Simulation summary

Crystal	Symmetry	Case	Method	Remark	Work function [eV]
NbRh2Al3	P4/mmm	(110) surface plane, d_slab = 6.2 Å	GGA-PBEsol	-	4.55
Zr6IrCu5	Cmmm	(010) surface, 6.8 Å film	r²SCAN	-	3.71
Ta4NbC4	I4/m	(001) surface plane, d_slab = 8.9 Å	r²SCAN	-	3.69
TiMoAl2	Imm2	(010) surface plane, d_slab = 12.6 Å	GGA-PBEsol	-	4.39
HfZr2TiN4	P-6m2	(11-20) surface plane, d_slab = 4.6 Å	r2SCAN+SOC	-	3.69
NiV2S4	C2/m	(001) surface, 5.2 Å film	AM05	-	5.08
Nb2RhCo	P4/mmm	(110) surface plane, d_slab = 4.0 Å	r2SCAN+rVV10	-	4.23
Ti6PtGe2	P-62m	(10-10) surface plane, d_slab = 6.2 Å	GGA-PBEsol	-	4.19
BaSrIn	F-43m	(110) surface plane, d_slab = 8.6 Å	r²SCAN	-	2.70
YSc2S3	P-3m1	(10-10) surface, 6.4 Å film	r²SCAN	-	3.77
RhCoAl2	Fm-3m	(110) surface plane, d_slab = 16.4 Å	r²SCAN	-	4.95
TmCo2B2C	I4/mmm	(100) surface plane, d_slab = 6.9 Å	GGA-PBEsol	-	4.27
ScSe5	Cmcm	sheet, 2 layers	DFT-LDA	doubtful	5.72
NbWMo4	Cmm2	(100) surface plane, d_slab = 9.5 Å	GGA-PBEsol	-	4.13
Nb2Pd	I4/mcm	(101) surface plane, d_slab = 7.9 Å	BEEF-vdW	-	4.33
LaCoBN	P4/nmm	(100) surface, 9.2 Å film	DFT-LDA	-	3.33
Co2PtNi3	R-3m	(0001) surface plane, d_slab = 6.2 Å	GGA-PBEsol	-	5.11
half-Heusler MgPdSb	-	(110) surface plane, d_slab = 19.9 Å	rMGGAC	-	4.42
Nb8Mn	I4/mmm	(100) surface plane, d_slab = 19.3 Å	r2SCAN+rVV10	-	3.87
InGaAsSb	P4mm	(110) surface plane, d_slab = 10.8 Å	TM	-	4.23
La5Au	P4/mmm	(110) surface plane, d_slab = 5.3 Å	r²SCAN	-	2.78
Cu3SbTe4	Pmn21	(010) surface, 14.6 Å film	BEEF-vdW	-	5.15
Zr2VSi2	P4/mbm	(100) surface, 6.6 Å film	r²SCAN	-	3.63
PdSn	-	(110)-oriented slab, roughly 10 Å in thickness, outermost Sn sites occupied by Si	HISS	-	4.54